crystal  symmetry  method  result
Cs4Sb2S5  Cm  r²SCAN+rVV10  shortest Sb–S bond length 2.39 Å; shortest Cs–S bond length 3.38 Å
Y₂Ti₂O₅Te₂  I4/mmm, #139  r²SCAN+rVV10  shortest Ti–O bond length 1.80 Å; shortest Y–O bond length 2.39 Å; shortest Y–Te bond length 3.10 Å